Computed values

formula	case	method	Wiberg bond index (WBI) for the W-O bond to the departing group
first intermediate in the aqueous cleavage of the W-O bond of WO2(OH)-OWO2OH (a cluster model of WO3) by two HF	3 further explicit waters, etchant at 1 mol/L, its parts already together, a path on which the metal first binds the new group; at this point: with the bond whole and a new group other than water on the metal	ωB97M-V/SMD//B3LYP-D4	0.89